Relaxed structures from a DFT study of B on O's site in Ta2O5 (C2/c)

They can include metastable forms and reference structures, such as a clean host or a free molecule. Learned potentials proposed many of the starting structures, and made any amorphous part.

A periodic cell (BO119Ta48, charge +3), relaxed in r2SCAN with forces of up to 0.18 eV/Å left:
168
Lattice="-12.8228 0 -0.0563 -3.7247 7.3006 -10.7666 -3.7247 -7.3006 -10.7666" pbc="T T T"
O -17.825 -0.368 -20.899
O -7.794 0.465 -20.202
O -10.593 -0.341 -19.545
O -13.126 0.296 -19.012
O -15.986 -0.289 -18.739
O -12.077 -2.08 -18.185
O -18.5 0.31 -18.227
Ta -10.238 -1.193 -17.59
Ta -16.662 1.175 -17.648
Ta -6.696 -1.256 -17.474
O -8.451 -0.492 -17.517
O -14.909 1.934 -17.513
Ta -13.126 1.235 -17.416
O -17.662 -2.097 -16.886
O -11.267 0.349 -16.865
O -17.81 2.708 -16.822
O -7.353 -2.715 -16.312
O -13.771 -0.278 -16.327
O -16.659 0.25 -16.053
O -10.241 -2.158 -16.024
O -10.258 2.713 -16.016
O -6.342 -0.349 -15.552
O -12.744 -2.782 -15.503
O -12.742 2.078 -15.485
B -7.34 3.15 -14.951
Ta -10.906 -3.673 -14.912
Ta -17.268 -1.281 -14.949
O -9.107 0.538 -14.9
Ta -10.94 1.213 -14.916
Ta -17.222 3.56 -14.905
O -9.127 -4.356 -14.803
O -15.52 -1.966 -14.819
Ta -13.736 -1.244 -14.753
O -15.492 2.889 -14.818
Ta -13.709 3.671 -14.751
Ta -7.35 -3.659 -14.727
Ta -7.317 0.924 -14.586
O -5.509 -2.784 -14.154
O -11.918 -0.35 -14.173
O -11.92 4.52 -14.172
O -5.513 2.057 -14.129
O -7.961 2.931 -13.754
O -14.426 0.271 -13.658
O -14.448 5.137 -13.66
O -14.449 -4.599 -13.632
O -7.993 -2.109 -13.623
O -17.343 -5.142 -13.359
O -17.399 -0.266 -13.396
O -17.359 4.586 -13.389
O -10.914 -2.707 -13.338
O -10.887 2.16 -13.339
O -7.029 -4.493 -12.761
O -13.421 -2.092 -12.803
O -13.393 2.781 -12.806
O -7.045 5.271 -12.755
O -7.085 0.416 -12.727
Ta -11.606 -6.066 -12.218
Ta -5.168 -3.632 -12.188
O -16.222 -2.918 -12.154
Ta -11.581 -1.223 -12.216
Ta -5.124 1.248 -12.169
O -16.191 1.952 -12.162
Ta -11.579 3.651 -12.211
Ta -5.176 6.113 -12.191
O -9.83 -5.332 -12.089
Ta -14.449 -3.63 -12.065
O -9.81 -0.501 -12.127
Ta -14.404 1.231 -12.092
O -9.788 4.37 -12.128
Ta -14.444 6.094 -12.08
Ta -8.058 -5.984 -11.957
Ta -8.069 -1.278 -11.973
Ta -8.022 3.749 -11.896
O -12.618 -4.521 -11.465
O -6.197 -2.084 -11.453
O -12.603 0.333 -11.485
O -6.185 2.789 -11.474
O -12.588 5.205 -11.49
O -15.132 -0.271 -11
O -8.691 2.147 -10.98
O -15.089 4.568 -10.981
O -15.123 -5.129 -10.937
O -8.734 -2.749 -10.919
O -8.703 7.045 -10.923
O -11.602 -7.034 -10.647
O -5.183 -4.594 -10.617
O -11.589 -2.171 -10.634
O -5.165 0.261 -10.622
O -11.573 2.691 -10.645
O -5.176 5.125 -10.635
O -7.699 -5.206 -10.077
O -14.107 -2.77 -10.112
O -7.688 -0.354 -10.091
O -14.076 2.055 -10.128
O -7.689 4.536 -10.108
Ta -12.241 6.04 -9.559
Ta -5.829 -6.107 -9.511
Ta -12.279 -3.668 -9.532
Ta -5.845 -1.242 -9.502
Ta -12.244 1.178 -9.537
Ta -5.792 3.621 -9.498
Ta -15.111 -6.148 -9.408
O -10.5 -4.378 -9.408
O -4.07 -1.951 -9.406
Ta -15.132 -1.205 -9.432
O -10.464 0.484 -9.446
Ta -8.697 1.208 -9.366
O -4.046 2.889 -9.429
Ta -15.085 3.599 -9.414
O -10.468 5.355 -9.45
Ta -8.736 -3.674 -9.293
Ta -8.714 6.122 -9.323
O -13.312 -5.21 -8.779
O -6.867 -2.783 -8.763
O -13.272 -0.372 -8.775
O -6.852 2.093 -8.794
O -13.268 4.505 -8.811
O -9.357 2.712 -8.267
O -2.974 5.106 -8.275
O -3.024 -4.674 -8.165
O -9.382 -2.145 -8.241
O -2.95 0.27 -8.223
O -12.25 2.142 -7.969
O -5.86 -5.15 -7.936
O -12.296 -2.715 -7.944
O -5.849 -0.273 -7.936
O -5.836 4.601 -7.947
O -14.817 -2.092 -7.462
O -8.373 -4.519 -7.397
O -8.358 0.357 -7.425
O -14.761 2.768 -7.444
Ta -12.905 -1.18 -6.858
Ta -12.917 3.653 -6.866
Ta -6.513 -3.638 -6.829
Ta -6.507 1.245 -6.833
O -11.146 4.366 -6.773
Ta -2.874 -3.596 -6.725
O -4.707 -3.046 -6.653
Ta -9.343 -1.183 -6.662
O -11.155 -0.511 -6.71
O -4.728 1.93 -6.73
Ta -9.368 3.665 -6.682
Ta -2.952 1.23 -6.647
O -7.532 -2.077 -6.093
O -13.936 0.342 -6.119
O -7.527 2.784 -6.097
O -10.038 -2.712 -5.571
O -10.038 2.165 -5.564
O -3.595 -0.307 -5.527
O -13.116 -2.228 -5.31
O -6.518 0.284 -5.258
O -12.929 2.702 -5.281
O -9.032 -0.342 -4.725
O -2.623 2.086 -4.694
O -2.913 -2.997 -4.554
Ta -13.591 1.212 -4.172
Ta -7.19 -1.206 -4.142
O -11.826 0.49 -4.078
O -5.423 -1.909 -4.022
Ta -10.051 1.213 -3.986
Ta -3.714 -1.045 -3.845
O -1.811 -0.357 -3.381
O -8.21 2.092 -3.399
O -4.381 0.393 -2.846
O -7.195 -0.256 -2.563
O -9.706 0.343 -2.037
O -12.491 -0.504 -1.4
O -2.474 0.355 -0.699

A periodic cell (BO119Ta48, charge -2, atomic moments summing to 0.7 μB), relaxed in r2SCAN with forces of up to 0.10 eV/Å left:
168
Lattice="-12.8228 0 -0.0563 -3.7247 7.3006 -10.7666 -3.7247 -7.3006 -10.7666" pbc="T T T"
O -17.818 -0.345 -20.892
O -7.799 0.432 -20.241
O -10.594 -0.354 -19.545
O -13.092 0.271 -18.986
O -15.98 -0.256 -18.731
O -12.096 -2.092 -18.176
O -18.471 0.316 -18.212
Ta -10.259 -1.206 -17.602
Ta -16.663 1.266 -17.614
O -8.49 -0.495 -17.537
O -14.871 1.945 -17.516
Ta -6.705 -1.179 -17.401
Ta -13.063 1.288 -17.438
O -17.681 -2.1 -16.895
O -11.267 0.333 -16.845
O -17.766 2.715 -16.834
O -7.37 -2.692 -16.294
O -13.755 -0.24 -16.286
B -8.588 2.519 -16.244
O -16.631 0.268 -16.062
O -10.255 -2.169 -16.027
O -10.002 2.544 -16.041
O -12.767 -2.791 -15.488
O -6.334 -0.308 -15.527
O -12.679 2.116 -15.498
Ta -17.366 -1.208 -14.968
Ta -17.314 3.621 -14.968
Ta -10.922 -3.671 -14.908
O -15.583 -1.94 -14.864
Ta -10.923 1.09 -14.857
O -15.541 2.915 -14.851
O -9.143 -4.378 -14.829
Ta -13.814 -1.245 -14.754
O -9.167 0.445 -14.789
Ta -7.381 1.334 -14.832
Ta -7.366 -3.671 -14.731
Ta -13.758 3.619 -14.72
O -5.534 -2.775 -14.156
O -11.916 4.51 -14.163
O -11.943 -0.403 -14.145
O -5.521 2.12 -14.15
O -14.43 -4.623 -13.642
O -8.041 -2.181 -13.611
O -14.445 0.248 -13.618
O -8.033 2.707 -13.561
O -14.422 5.125 -13.62
O -17.328 -5.133 -13.393
O -17.348 -0.262 -13.389
O -17.332 4.594 -13.386
O -10.918 -2.726 -13.33
O -10.91 2.157 -13.339
O -7.014 -4.524 -12.792
O -13.432 -2.108 -12.797
O -7.029 0.343 -12.754
O -13.429 2.757 -12.8
O -7.014 5.233 -12.764
Ta -11.577 -6.092 -12.245
Ta -5.171 -3.623 -12.216
O -16.211 -2.942 -12.199
Ta -11.602 -1.223 -12.201
Ta -5.226 1.239 -12.23
O -16.242 1.918 -12.169
Ta -11.589 3.647 -12.223
Ta -5.164 6.077 -12.21
O -9.811 -5.355 -12.15
Ta -14.444 -3.663 -12.058
Ta -8.031 -1.184 -12.058
O -9.825 -0.517 -12.123
O -9.824 4.383 -12.127
Ta -8.04 -6.056 -12.04
Ta -14.48 1.201 -12.031
Ta -8.047 3.684 -12.017
Ta -14.438 6.105 -12.038
O -12.59 -4.547 -11.495
O -6.184 -2.082 -11.477
O -12.578 0.34 -11.483
O -6.193 2.796 -11.45
O -12.608 5.2 -11.484
O -15.128 4.59 -10.951
O -15.121 -5.129 -10.938
O -8.662 -2.7 -10.897
O -15.059 -0.269 -10.914
O -8.706 2.169 -10.899
O -8.711 7.036 -10.926
O -11.572 -7.036 -10.666
O -5.168 -4.618 -10.665
O -11.574 -2.188 -10.637
O -5.186 0.291 -10.645
O -11.575 2.697 -10.645
O -5.173 5.135 -10.625
O -7.681 -5.227 -10.123
O -14.077 -2.805 -10.131
O -7.679 -0.355 -10.091
O -14.091 2.096 -10.116
O -7.692 4.534 -10.072
Ta -5.839 -6.147 -9.567
O -4.046 -1.934 -9.588
Ta -12.231 -3.706 -9.541
Ta -5.82 -1.218 -9.535
Ta -12.253 1.192 -9.538
Ta -5.853 3.629 -9.514
Ta -12.296 6.092 -9.533
O -10.446 -4.39 -9.448
O -10.476 0.484 -9.442
O -4.075 2.923 -9.414
Ta -15.124 3.635 -9.374
O -10.502 5.372 -9.448
Ta -8.736 6.075 -9.35
Ta -15.172 -6.041 -9.315
Ta -8.665 -3.68 -9.332
Ta -15.114 -1.306 -9.329
Ta -8.7 1.181 -9.347
O -13.268 -5.219 -8.791
O -6.801 -2.786 -8.787
O -13.248 -0.346 -8.813
O -6.872 2.095 -8.772
O -13.277 4.52 -8.798
O -9.332 -2.182 -8.232
O -2.975 0.259 -8.222
O -9.377 2.686 -8.226
O -2.959 5.126 -8.203
O -3.018 -4.692 -8.131
O -5.861 -5.13 -8.035
O -12.222 -2.744 -7.975
O -5.84 -0.222 -7.985
O -12.254 2.166 -7.97
O -5.855 4.588 -7.939
O -14.726 -2.068 -7.49
O -8.315 -4.531 -7.412
O -8.348 0.327 -7.398
O -14.765 2.77 -7.438
O -4.639 -2.549 -7.136
Ta -6.24 -3.571 -6.902
Ta -12.986 -1.25 -6.895
Ta -12.93 3.671 -6.863
O -11.142 -0.561 -6.785
Ta -6.514 1.233 -6.828
O -11.152 4.375 -6.759
Ta -9.378 -1.226 -6.657
Ta -2.963 1.22 -6.655
O -4.738 1.942 -6.735
Ta -9.379 3.661 -6.666
Ta -3.262 -3.754 -6.433
O -7.447 -2.156 -6.06
O -13.943 0.339 -6.124
O -7.537 2.777 -6.091
O -10.045 2.146 -5.559
O -10.017 -2.725 -5.536
O -3.632 -0.253 -5.519
O -12.935 -2.185 -5.301
O -6.503 0.257 -5.267
O -12.921 2.699 -5.294
O -2.641 -2.76 -4.684
O -9.01 -0.368 -4.73
O -2.614 2.092 -4.704
Ta -7.168 -1.271 -4.171
Ta -13.595 1.195 -4.191
O -5.387 -1.972 -4.078
O -11.82 0.478 -4.091
Ta -10.044 1.179 -3.989
Ta -3.625 -1.217 -3.942
O -1.788 -0.344 -3.38
O -8.202 2.073 -3.42
O -4.321 0.277 -2.846
O -7.178 -0.282 -2.597
O -9.693 0.334 -2.05
O -12.489 -0.5 -1.412
O -2.471 0.335 -0.719

A periodic cell (BO119Ta48, atomic moments summing to 0.7 μB), relaxed in r2SCAN with forces of up to 0.11 eV/Å left:
168
Lattice="-12.8228 0 -0.0563 -3.7247 7.3006 -10.7666 -3.7247 -7.3006 -10.7666" pbc="T T T"
O -17.822 -0.346 -20.891
O -7.787 0.459 -20.205
O -10.577 -0.347 -19.54
O -13.076 0.275 -18.987
O -15.98 -0.255 -18.737
O -12.076 -2.086 -18.17
O -18.474 0.313 -18.208
Ta -10.233 -1.198 -17.592
Ta -16.66 1.25 -17.612
O -8.462 -0.473 -17.508
O -14.868 1.936 -17.515
Ta -6.691 -1.217 -17.426
Ta -13.057 1.285 -17.441
O -17.673 -2.089 -16.886
O -17.795 2.714 -16.854
O -11.23 0.363 -16.839
O -7.358 -2.69 -16.289
O -13.727 -0.241 -16.292
B -8.503 2.506 -16.255
O -16.634 0.263 -16.054
O -10.244 -2.164 -16.022
O -9.858 2.56 -16.023
O -12.753 -2.789 -15.487
O -6.339 -0.276 -15.523
O -12.649 2.126 -15.503
Ta -17.318 -1.237 -14.953
Ta -17.326 3.604 -14.972
Ta -10.911 -3.675 -14.906
O -15.559 -1.954 -14.852
Ta -10.935 1.086 -14.854
O -15.542 2.92 -14.865
O -9.133 -4.38 -14.826
Ta -13.784 -1.247 -14.757
Ta -7.358 -3.675 -14.726
O -9.173 0.415 -14.737
Ta -7.368 1.151 -14.662
Ta -13.755 3.622 -14.743
O -5.523 -2.771 -14.154
O -5.535 2.09 -14.155
O -11.915 4.521 -14.168
O -11.936 -0.4 -14.139
O -14.426 -4.628 -13.63
O -8.03 -2.184 -13.601
O -14.432 0.257 -13.639
O -8.038 2.699 -13.596
O -14.428 5.124 -13.643
O -17.325 -5.137 -13.388
O -17.354 -0.26 -13.391
O -10.898 2.175 -13.361
O -17.343 4.585 -13.402
O -10.912 -2.725 -13.327
O -7.006 -4.529 -12.789
O -13.425 -2.106 -12.797
O -13.412 2.768 -12.814
O -7.012 5.216 -12.783
O -7.048 0.343 -12.742
Ta -11.574 -6.087 -12.237
Ta -5.164 -3.627 -12.207
O -16.205 -2.944 -12.195
Ta -11.589 -1.236 -12.191
Ta -5.17 1.254 -12.212
O -16.212 1.938 -12.169
Ta -11.574 3.663 -12.231
Ta -5.159 6.08 -12.216
O -9.805 -5.36 -12.138
Ta -14.434 -3.651 -12.063
O -9.819 -0.521 -12.103
Ta -14.438 1.216 -12.061
O -9.803 4.387 -12.13
Ta -14.431 6.093 -12.068
Ta -8.034 -6.06 -12.038
Ta -8.045 -1.23 -12.02
Ta -8.033 3.674 -12.031
O -12.592 -4.545 -11.484
O -6.18 -2.088 -11.467
O -12.577 0.338 -11.488
O -6.185 2.791 -11.463
O -12.597 5.206 -11.485
O -15.107 4.589 -10.961
O -15.119 -5.125 -10.917
O -8.668 -2.727 -10.888
O -15.064 -0.262 -10.948
O -8.691 2.165 -10.915
O -8.696 7.034 -10.921
O -11.579 -7.04 -10.66
O -5.16 -4.613 -10.651
O -11.569 2.695 -10.662
O -11.569 -2.19 -10.624
O -5.172 0.287 -10.647
O -5.166 5.133 -10.638
O -7.672 -5.232 -10.109
O -14.077 -2.795 -10.125
O -7.67 -0.358 -10.086
O -14.079 2.09 -10.126
O -7.68 4.531 -10.088
Ta -5.835 -6.134 -9.56
O -4.028 -1.926 -9.592
Ta -12.243 -3.701 -9.534
Ta -5.808 -1.218 -9.527
Ta -12.238 1.194 -9.543
Ta -5.84 3.636 -9.513
Ta -12.256 6.073 -9.533
Ta -15.121 -6.109 -9.359
O -10.456 -4.395 -9.428
Ta -15.102 -1.261 -9.373
O -10.464 0.488 -9.439
Ta -8.686 1.188 -9.352
O -4.065 2.923 -9.426
Ta -15.108 3.62 -9.394
O -10.478 5.365 -9.438
Ta -8.675 -3.703 -9.311
Ta -8.705 6.073 -9.347
O -13.287 -5.218 -8.785
O -6.797 -2.792 -8.779
O -13.244 -0.349 -8.807
O -6.864 2.107 -8.774
O -13.273 4.525 -8.803
O -9.328 -2.18 -8.236
O -2.963 0.268 -8.23
O -9.366 2.692 -8.234
O -2.966 5.126 -8.228
O -3.011 -4.686 -8.101
O -5.828 -5.126 -8.002
O -12.251 -2.736 -7.967
O -5.836 -0.202 -7.993
O -12.246 2.168 -7.975
O -5.834 4.605 -7.942
O -14.776 -2.073 -7.479
O -8.294 -4.527 -7.406
O -8.34 0.331 -7.401
O -14.759 2.779 -7.445
O -4.659 -2.478 -7.157
Ta -6.228 -3.545 -6.922
Ta -12.94 -1.22 -6.883
Ta -12.918 3.668 -6.866
O -11.132 -0.555 -6.767
Ta -6.505 1.243 -6.826
O -11.144 4.377 -6.762
Ta -9.347 -1.227 -6.661
Ta -2.953 1.229 -6.66
O -4.727 1.948 -6.732
Ta -9.368 3.665 -6.673
Ta -3.134 -3.595 -6.609
O -7.446 -2.163 -6.068
O -13.933 0.342 -6.131
O -7.528 2.783 -6.089
O -10.014 -2.726 -5.552
O -10.035 2.155 -5.557
O -3.618 -0.257 -5.522
O -12.969 -2.196 -5.315
O -6.497 0.254 -5.27
O -12.92 2.702 -5.296
O -2.679 -2.805 -4.723
O -9.002 -0.366 -4.733
O -2.608 2.091 -4.705
Ta -7.162 -1.257 -4.162
Ta -13.589 1.197 -4.188
O -5.386 -1.977 -4.09
O -11.813 0.482 -4.094
Ta -10.036 1.181 -3.995
Ta -3.626 -1.213 -3.947
O -1.786 -0.352 -3.391
O -8.196 2.074 -3.413
O -4.318 0.269 -2.845
O -7.169 -0.28 -2.589
O -9.687 0.328 -2.048
O -12.483 -0.507 -1.413
O -2.457 0.333 -0.712

A periodic cell (BO119Ta48, charge +2, atomic moments summing to 0.7 μB), relaxed in r2SCAN:
168
Lattice="-12.8228 0 -0.0563 -3.7247 7.3006 -10.7666 -3.7247 -7.3006 -10.7666" pbc="T T T"
O -17.825 -0.359 -20.899
O -7.801 0.46 -20.199
O -10.584 -0.357 -19.539
O -13.079 0.268 -18.989
O -15.978 -0.28 -18.739
O -12.074 -2.087 -18.167
O -18.485 0.304 -18.215
Ta -10.229 -1.214 -17.599
Ta -16.646 1.189 -17.633
O -8.46 -0.478 -17.505
O -14.875 1.923 -17.512
Ta -6.699 -1.234 -17.438
Ta -13.085 1.231 -17.425
O -17.673 -2.094 -16.88
O -17.813 2.693 -16.852
O -11.204 0.383 -16.844
O -7.361 -2.705 -16.294
O -13.72 -0.254 -16.287
O -9.717 2.65 -16.079
O -10.251 -2.164 -16.02
O -16.645 0.252 -16.049
B -8.411 2.468 -16.015
O -12.755 -2.789 -15.484
O -6.351 -0.311 -15.523
O -12.604 2.141 -15.526
Ta -17.323 -1.257 -14.951
Ta -10.911 -3.68 -14.908
Ta -10.924 1.081 -14.877
O -15.535 2.922 -14.874
Ta -17.319 3.63 -14.946
O -9.136 -4.381 -14.816
O -15.556 -1.961 -14.843
O -9.13 0.402 -14.752
Ta -13.756 3.637 -14.763
Ta -7.361 -3.68 -14.725
Ta -13.786 -1.272 -14.741
Ta -7.315 1.058 -14.544
O -5.539 2.071 -14.151
O -11.915 4.527 -14.179
O -5.525 -2.777 -14.15
O -11.909 -0.375 -14.145
O -14.419 0.261 -13.653
O -14.423 5.121 -13.657
O -14.445 -4.62 -13.632
O -8.022 -2.167 -13.603
O -8.015 2.707 -13.613
O -17.329 -5.14 -13.372
O -17.381 -0.256 -13.39
O -10.875 2.184 -13.402
O -17.326 4.581 -13.38
O -10.92 -2.724 -13.327
O -7.018 -4.525 -12.779
O -13.432 -2.1 -12.805
O -13.393 2.765 -12.837
O -7.002 5.216 -12.784
O -7.077 0.358 -12.701
Ta -11.59 -6.07 -12.223
Ta -5.176 -3.646 -12.198
O -16.226 -2.932 -12.171
Ta -11.586 -1.25 -12.185
Ta -5.111 1.283 -12.208
O -16.18 1.963 -12.182
Ta -11.559 3.667 -12.247
Ta -5.169 6.101 -12.201
O -9.813 -5.361 -12.126
Ta -14.458 -3.655 -12.066
O -9.825 -0.519 -12.101
Ta -14.395 1.231 -12.085
O -9.794 4.385 -12.136
Ta -14.437 6.087 -12.078
Ta -8.041 -6.069 -12.043
Ta -8.067 -1.266 -11.994
Ta -8.021 3.676 -12.042
O -12.615 -4.532 -11.477
O -6.194 -2.086 -11.459
O -12.595 0.325 -11.494
O -6.167 2.784 -11.473
O -12.586 5.199 -11.491
O -15.116 -0.265 -10.991
O -15.097 4.579 -10.972
O -15.128 -5.129 -10.919
O -8.735 -2.749 -10.915
O -8.683 2.165 -10.931
O -8.696 7.028 -10.921
O -11.591 -7.039 -10.655
O -11.568 2.68 -10.688
O -5.182 -4.606 -10.629
O -11.578 -2.19 -10.613
O -5.135 0.306 -10.635
O -5.168 5.133 -10.634
O -7.699 -5.223 -10.09
O -14.103 -2.78 -10.119
O -7.68 -0.36 -10.091
O -14.078 2.076 -10.139
O -7.675 4.518 -10.093
Ta -5.805 -1.166 -9.568
Ta -12.246 6.047 -9.555
Ta -5.845 -6.127 -9.532
Ta -12.305 -3.687 -9.527
O -4.057 -1.934 -9.458
Ta -12.235 1.201 -9.548
Ta -5.831 3.631 -9.514
Ta -15.127 -6.142 -9.377
O -10.523 -4.426 -9.434
Ta -15.112 -1.206 -9.415
O -10.465 0.485 -9.447
Ta -8.694 1.203 -9.362
O -4.061 2.913 -9.44
Ta -15.104 3.613 -9.402
O -10.473 5.354 -9.442
Ta -8.693 6.057 -9.355
Ta -8.777 -3.733 -9.35
O -13.307 -5.223 -8.777
O -6.841 -2.774 -8.814
O -13.261 -0.354 -8.811
O -6.852 2.085 -8.781
O -13.271 4.515 -8.809
O -9.347 -2.196 -8.236
O -2.953 0.28 -8.232
O -9.363 2.698 -8.242
O -2.97 5.116 -8.242
O -3.008 -4.682 -8.123
O -5.844 -5.142 -7.968
O -12.286 -2.721 -7.959
O -5.84 -0.269 -7.962
O -12.245 2.163 -7.979
O -5.827 4.593 -7.939
O -14.793 -2.064 -7.461
O -8.322 -4.521 -7.412
O -8.345 0.329 -7.414
O -14.76 2.774 -7.447
Ta -6.506 -3.509 -7.053
Ta -12.913 -1.179 -6.873
Ta -12.922 3.66 -6.863
O -4.744 -2.871 -6.841
O -11.138 -0.498 -6.772
Ta -6.511 1.237 -6.833
O -11.147 4.372 -6.761
Ta -2.913 -3.576 -6.664
Ta -9.367 -1.2 -6.673
O -4.734 1.935 -6.74
Ta -9.372 3.662 -6.673
Ta -2.959 1.235 -6.65
O -7.509 -2.145 -6.078
O -13.935 0.342 -6.127
O -7.528 2.774 -6.088
O -10.036 -2.71 -5.571
O -10.036 2.158 -5.556
O -3.615 -0.28 -5.539
O -12.963 -2.202 -5.327
O -6.51 0.252 -5.273
O -12.926 2.697 -5.293
O -2.645 -2.819 -4.704
O -9.017 -0.362 -4.74
O -2.616 2.084 -4.702
Ta -13.593 1.196 -4.176
O -5.396 -1.955 -4.06
Ta -7.17 -1.229 -4.135
O -11.819 0.482 -4.092
Ta -3.631 -1.223 -3.956
Ta -10.041 1.185 -3.992
O -1.785 -0.357 -3.387
O -8.205 2.078 -3.406
O -4.309 0.269 -2.852
O -7.173 -0.269 -2.571
O -9.692 0.33 -2.047
O -12.484 -0.508 -1.412
O -2.465 0.342 -0.7

A periodic cell (BO119Ta48, charge +5), relaxed in r2SCAN with forces of up to 0.35 eV/Å left:
168
Lattice="-12.8228 0 -0.0563 -3.7247 7.3006 -10.7666 -3.7247 -7.3006 -10.7666" pbc="T T T"
O -17.822 -0.331 -20.895
O -7.8 0.473 -20.2
O -10.603 -0.328 -19.524
O -13.15 0.384 -18.991
O -15.971 -0.275 -18.734
O -12.09 -2.047 -18.165
O -18.502 0.325 -18.225
Ta -16.667 1.156 -17.657
Ta -10.237 -1.176 -17.58
Ta -6.714 -1.241 -17.46
O -8.463 -0.466 -17.515
O -14.922 1.968 -17.484
Ta -13.188 1.221 -17.305
O -17.675 -2.071 -16.869
O -11.235 0.416 -16.843
O -17.861 2.69 -16.828
O -7.355 -2.692 -16.3
O -13.773 -0.299 -16.316
O -10.26 -2.151 -16.02
O -16.674 0.271 -16.043
O -10.162 2.913 -15.876
O -6.398 -0.245 -15.552
B -8.921 3.622 -15.562
O -12.759 -2.792 -15.491
O -12.713 2.109 -15.496
Ta -17.314 -1.255 -14.954
Ta -10.901 -3.674 -14.915
O -9.138 0.474 -14.855
Ta -10.94 1.162 -14.894
O -15.543 2.935 -14.857
Ta -17.314 3.655 -14.923
O -9.127 -4.371 -14.815
O -15.562 -1.945 -14.81
O -8.007 2.821 -14.833
Ta -13.78 3.69 -14.754
Ta -7.355 -3.675 -14.733
Ta -13.771 -1.294 -14.713
Ta -7.353 1.031 -14.534
O -5.52 -2.773 -14.15
O -11.921 -0.346 -14.172
O -11.915 4.524 -14.18
O -5.59 2.132 -14.096
O -14.437 -4.619 -13.651
O -14.418 0.283 -13.677
O -14.441 5.163 -13.66
O -7.992 -2.134 -13.612
O -17.335 -5.154 -13.366
O -17.29 4.607 -13.361
O -10.924 -2.712 -13.338
O -4.628 -0.223 -13.347
O -10.879 2.146 -13.337
O -7.028 -4.551 -12.793
O -13.434 -2.09 -12.819
O -13.381 2.797 -12.831
O -7.009 5.135 -12.812
O -7.163 0.466 -12.746
Ta -11.595 -6.067 -12.242
Ta -5.176 -3.647 -12.208
O -16.232 -2.934 -12.171
Ta -11.571 -1.225 -12.212
Ta -5.085 1.316 -12.214
O -16.171 1.985 -12.171
Ta -11.557 3.662 -12.244
O -9.729 4.32 -12.209
Ta -5.144 6.095 -12.182
O -9.807 -5.375 -12.142
Ta -14.461 -3.658 -12.078
O -9.81 -0.505 -12.128
Ta -14.37 1.24 -12.108
Ta -14.43 6.106 -12.066
Ta -8.051 -6.082 -12.048
Ta -8.071 -1.28 -11.982
Ta -7.973 3.837 -11.717
O -12.614 -4.533 -11.489
O -6.2 -2.084 -11.462
O -12.597 0.345 -11.502
O -6.191 2.808 -11.456
O -12.58 5.216 -11.49
O -8.762 -2.763 -10.958
O -15.135 -0.25 -11.03
O -8.658 2.139 -11.003
O -15.083 4.585 -10.979
O -15.133 -5.117 -10.931
O -8.696 7.022 -10.91
O -11.582 -7.031 -10.663
O -5.154 0.302 -10.656
O -11.559 2.716 -10.669
O -5.198 -4.597 -10.622
O -11.574 -2.175 -10.64
O -5.203 5.113 -10.621
O -7.709 -5.221 -10.094
O -14.098 -2.762 -10.14
O -7.679 -0.366 -10.105
O -14.056 2.08 -10.141
O -7.728 4.56 -10.029
Ta -5.832 -6.124 -9.551
Ta -5.794 -1.173 -9.563
Ta -12.242 6.065 -9.577
O -10.528 -4.418 -9.455
Ta -12.314 -3.654 -9.547
Ta -15.1 -1.166 -9.454
O -10.443 0.508 -9.46
Ta -12.222 1.216 -9.544
Ta -15.127 -6.111 -9.377
Ta -8.796 -3.731 -9.386
O -4.045 -1.929 -9.389
Ta -8.676 1.211 -9.375
O -4.005 2.881 -9.398
Ta -15.041 3.627 -9.406
Ta -5.728 3.601 -9.447
O -10.477 5.373 -9.432
Ta -8.767 6.223 -9.242
O -13.319 -5.193 -8.767
O -6.791 -2.791 -8.759
O -13.249 -0.344 -8.812
O -6.827 2.094 -8.791
O -13.266 4.529 -8.801
O -9.328 -2.199 -8.27
O -9.334 2.723 -8.276
O -2.977 5.122 -8.263
O -2.931 0.296 -8.243
O -3.018 -4.62 -8.128
O -12.277 -2.689 -7.979
O -5.826 -0.271 -7.959
O -12.239 2.172 -7.97
O -5.822 -5.169 -7.936
O -5.826 4.612 -7.92
O -14.776 -2.04 -7.496
O -8.347 -4.523 -7.372
O -8.326 0.348 -7.439
O -14.743 2.788 -7.436
Ta -6.649 -3.678 -7.027
Ta -12.837 -1.146 -6.869
Ta -12.906 3.674 -6.856
O -11.086 -0.472 -6.758
Ta -6.487 1.226 -6.822
O -11.132 4.369 -6.753
Ta -2.78 -3.515 -6.684
Ta -9.305 -1.21 -6.705
Ta -2.935 1.249 -6.663
O -4.721 1.936 -6.747
Ta -9.355 3.656 -6.686
O -4.715 -3.34 -6.229
O -7.488 -2.091 -6.141
O -13.932 0.336 -6.12
O -7.515 2.766 -6.094
O -10.008 -2.701 -5.584
O -10.018 2.143 -5.578
O -3.628 -0.29 -5.547
O -12.916 -2.215 -5.354
O -6.428 0.217 -5.261
O -12.915 2.711 -5.275
O -2.551 -2.735 -4.733
O -8.962 -0.376 -4.733
O -2.614 2.081 -4.705
O -5.375 -2.276 -4.169
Ta -7.193 -1.227 -4.162
Ta -13.574 1.219 -4.191
O -11.813 0.477 -4.092
Ta -3.57 -1.185 -3.955
Ta -10.035 1.196 -4.002
O -1.816 -0.369 -3.378
O -8.196 2.07 -3.414
O -4.386 0.182 -2.845
O -7.148 -0.299 -2.591
O -9.674 0.331 -2.056
O -12.49 -0.493 -1.376
O -2.472 0.325 -0.698
